{"formula": "4H-SiC", "sg": "P63mc", "case": "interstitial Si, 4H polytype, charge -2, C1 symmetry, local vibrational mode: the 2nd highest of 4 found about its light atoms, mostly of atoms other than the defect's Si", "xc": "DFT-r2SCAN", "remark": "further local modes may be missing; may lie within the host's longitudinal optical band", "share of the mode's kinetic energy (on a nearby C)": 0.32, "share of the mode's kinetic energy (on a C 1.89 Å from the defect's Si)": 0.14, "share of the mode's kinetic energy (on a C 1.82 Å from the defect's Si)": 0.13, "share of the mode's kinetic energy (on a Si 2.03 Å from the defect's Si)": 0.08, "share of the mode's kinetic energy (on the defect's Si)": 0.05}
{"formula": "a-InGaZnO₄", "case": "O atom (bonded to 1 In, 1 Ga and 1 Zn; to 2 In, 1 Ga and 1 Zn without the defect; 2.47 Å from the defect) at interstitial H (charge -1; as H on metal; nearest metals In at 1.9 Å, In at 2.2 Å, Ga at 2.6 Å, Ga at 2.6 Å and Zn at 2.8 Å)", "xc": "LAK on r2SCAN geometries", "remark": "such values missed their lab check; a learned potential made the glass; usually not the lowest form at this charge", "quadrupole coupling C_Q of ¹⁷O [MHz]": 3.92}
{"formula": "an isolated pair of neutral As and Y atoms", "case": "lowest electronic state found, spin-unrestricted", "xc": "scalar-relativistic r2SCAN", "net number of unpaired spins (1.3 Å apart)": 2, "net number of unpaired spins (1.4 Å apart)": 2, "net number of unpaired spins (1.5 Å apart)": 2, "net number of unpaired spins (1.6 Å apart)": 2, "net number of unpaired spins (1.8 Å apart)": 2, "net number of unpaired spins (2 Å apart)": 0.00}
{"formula": "metal-insulator-metal stack (amorphous HfO₂, Ti₃AlC(001) electrodes)", "case": "Al atom (bonded to 8 Ti at 2.75 to 3.11 Å and 2 Hf at 3.01 to 3.22 Å; in the electrode's outer plane) in a stack", "xc": "r2SCAN ΔSCF", "remark": "atoms' shifts narrowly missed their lab check; one small model of the interface; the stack's own moments are left out; the frozen core made Al's shifts 12% off in test molecules", "core-level Al 2p binding-energy shift (relative to the mean line inside the electrode) [eV]": -0.25}